We ran DFT-r2SCAN on Pb2F2ClBr [P4mm, tetragonal] (-3% uniaxial strain along [100]) (remark: doubtful) and found that its mh* (harmonic average over directions) is 1.737 m₀.
When ordered Zr0.5Ti0.5N [C2/m, monoclinic] is calculated with DFT-r2SCAN, the density of states within about 0.4 eV of the Fermi energy is 0.392 states/eV per atom.